DFT results

Q: What does r2SCAN meta-GGA give for Sn incorporated on the Si sublattice in β-N<sub>4</sub>Si<sub>3</sub> (charge state q = 0)?
A: The distance from Sn to N (the 3 nearest N) is 1.97 Å, the stretching force constant between Sn and N (the 3 nearest N) is 18.2 eV/Å², the distance from Sn to N (the 4th nearest N) is 1.98 Å and the stretching force constant between Sn and N (the 4th nearest N) is 16.8 eV/Å².